MnFe7 in P2/m, +2% biaxial strain in the (001) plane by DFT-PBE => unit cell dimension a 2.500 Å, lattice parameter b 4.099 Å, c 9.193 Å, ρ_calc 7.900 g/cc, mean nearest-neighbor separation 2.434 Å, min. Fe–1NN distance 2.420 Å
ordered Ge0.25Si0.75O2 in C2, monoclinic, -0.8% uniaxial deformation along [010] by DFT-r2SCAN => unit cell dimension a 7.065 Å, lattice parameter b 6.995 Å, c 6.925 Å, ρ_calc 2.765 g/cc, mean nearest-neighbor separation 1.626 Å, min. O–1NN distance 1.611 Å
Hf3Ta2WN6 in P-6, hexagonal by DFT-PBE => unit cell dimension a 5.278 Å, c 5.922 Å, ρ_calc 13.54 g/cc, mean nearest-neighbor separation 2.138 Å, min. Ta–1NN distance 2.182 Å, distance from tantalum to the furthest atom in its first coordination sphere 2.196 Å
TaNbAsP in Imm2, orthorhombic, -3% uniaxial deformation along [100] by DFT-PBEsol => unit cell dimension a 3.260 Å, lattice parameter b 3.430 Å, c 11.55 Å, ρ_calc 9.763 g/cc, mean nearest-neighbor separation 2.527 Å, min. P–1NN distance 2.498 Å
GeSi2N4 in Pm, monoclinic, -1.6% uniaxial deformation along [100] by DFT-PBEsol => unit cell dimension a 7.639 Å, lattice parameter b 2.972 Å, c 7.780 Å, ρ_calc 3.984 g/cc, mean nearest-neighbor separation 1.751 Å, min. N–1NN distance 1.723 Å
GeCrTe3 in R-3, rhombohedral, ε_biax = +1% in the (0001) plane by PBE+D3(BJ) => unit cell dimension a 6.888 Å, c 19.44 Å, ρ_calc 6.329 g/cc, mean nearest-neighbor separation 2.599 Å, min. Te–1NN distance 2.615 Å, distance from tellurium to the furthest atom in its first coordination sphere 2.747 Å [measured: unstrained GeCrTe3 (trigonal, R-3): a = 6.827, c = 20.562 Å (293 K), density 6.091 g/cm³ (293 K, calculated from X-ray cell)]
LiAlBiNbO6 in Pm, monoclinic by DFT-PBEsol => unit cell dimension a 3.970 Å, lattice parameter b 3.855 Å, c 7.686 Å, ρ_calc 6.096 g/cc, mean nearest-neighbor separation 1.928 Å, lattice angle β of the conventional cell 90.91 °
cuprous iodide (CuI) in P3m1, trigonal by r2SCAN+D3(BJ) => unit cell dimension a 4.097 Å, c 21.53 Å, ρ_calc 6.061 g/cc, mean nearest-neighbor separation 2.577 Å, min. I–1NN distance 2.575 Å, distance from iodine to the furthest atom in its first coordination sphere 2.668 Å [measured: CuI (phase not stated): density 5.67 g/cm³ (cubic crystals)]
ordered CdSe0.25Te0.75 in Cm, monoclinic, ε_biax = +1.2% in the (100) plane by DFT-r2SCAN => unit cell dimension a 16.81 Å, lattice parameter b 4.620 Å, c 7.983 Å, ρ_calc 5.546 g/cc, mean nearest-neighbor separation 2.765 Å, min. Te–1NN distance 2.820 Å
stannite copper cadmium tin selenide, ε_biax = +1% in the (001) plane by DFT-PBE => unit cell dimension a 5.968 Å, c 11.44 Å, ρ_calc 5.492 g/cc, mean nearest-neighbor separation 2.501 Å, min. Cu–1NN distance 2.447 Å, distance from copper to the furthest atom in its first coordination sphere 2.447 Å [measured: unstrained Cu2CdSnSe4 (tetragonal, I-42m): a = 5.826 Å, density 5.77 g/cm³]
Cs6OBr4 in R-3c, -0.8% biaxial strain in the (0001) plane by DFT-PBE => unit cell dimension a 13.89 Å, c 17.69 Å, ρ_calc 3.817 g/cc, mean nearest-neighbor separation 3.186 Å, min. Cs–1NN distance 2.900 Å, distance from cesium to the furthest atom in its first coordination sphere 2.900 Å
WReS2Se2 in P-6m2, hexagonal, at a pressure of 6 GPa by PBE+D3(BJ) => unit cell dimension a 3.182 Å, c 11.67 Å, ρ_calc 9.609 g/cc, mean nearest-neighbor separation 2.444 Å
ZrNb2MoN4 in P-3m1, trigonal, ε_biax = +1% in the (11-20) plane by DFT-PBEsol => unit cell dimension a 2.944 Å, c 11.71 Å, ρ_calc 8.178 g/cc, mean nearest-neighbor separation 2.206 Å, min. Zr–1NN distance 2.322 Å, distance from zirconium to the furthest atom in its first coordination sphere 2.326 Å
TaTi3Si2Ge2 in Pmmm, orthorhombic, ε_biax = -3% in the (100) plane by DFT-PBE => unit cell dimension a 3.765 Å, lattice parameter b 4.441 Å, c 7.314 Å, ρ_calc 7.143 g/cc, mean nearest-neighbor separation 2.616 Å, min. Ta–1NN distance 2.656 Å
rutile vanadium dioxide in P42/mnm, tetragonal, +2% uniaxial deformation along [001] by DFT-PBEsol => unit cell dimension a 4.528 Å, c 2.872 Å, ρ_calc 4.678 g/cc, mean nearest-neighbor separation 1.921 Å, min. O–1NN distance 1.921 Å, distance from oxygen to the furthest atom in its first coordination sphere 1.924 Å [measured: unstrained VO2 (rutile, P42/mnm): density 4.67 g/cm³; unstrained VO2 (tetragonal, P42/mnm): a = 4.549 Å]
In2GeSiO7 in Cm by DFT-PBEsol => unit cell dimension a 6.600 Å, lattice parameter b 8.771 Å, c 4.848 Å, ρ_calc 5.352 g/cc, mean nearest-neighbor separation 1.764 Å, lattice angle β of the conventional cell 102.0 °